Simulation summary

Task: estimate the MACE-MPA-0 (machine-learned potential) result for Ti2Te in P6_3/mmc, #194.
Answer: energy of formation -0.23 eV per atom